SrPd2AsP (space group I4mm) was studied in r²SCAN (remark: doubtful: it includes the strain energy of another functional's geometry), where its formation energy equals -0.86 eV per atom.

ZrTiSi2 (space group Pmc2_1) ((4,4) superlattice) was studied in PET-OMat-S (machine-learned potential), where its formation energy equals -0.83 eV per atom.

Ga2AlInAs2Sb2 (space group Pm) ((1,1) superlattice) was studied in GGA-PBEsol, where its formation energy equals -0.19 eV per atom.

Zr2NiPtGe2 (space group P-4m2) (4 + 4 superlattice) was studied in GGA-PBE (remark: doubtful: it includes the strain energy of another functional's geometry), where its formation energy equals -0.84 eV per atom.

PbCdSeS (space group R3m) was studied in rSCAN (remark: doubtful: it includes the strain energy of another functional's geometry), where its formation energy equals -0.65 eV per atom.

Within GGA-PBEsol, LaYBr6 (space group P-6) is found to have a formation energy of -2.11 eV per atom.

CoPtNi4Cu2 (space group P3m1) ((1,1) superlattice) was studied in GGA-PBE (remark: doubtful: it includes the strain energy of another functional's geometry), where its formation energy equals 0.08 eV per atom.

MgVAs2 (space group P6_3/mmc) was studied in GGA-PBE, where its formation energy equals -0.35 eV per atom.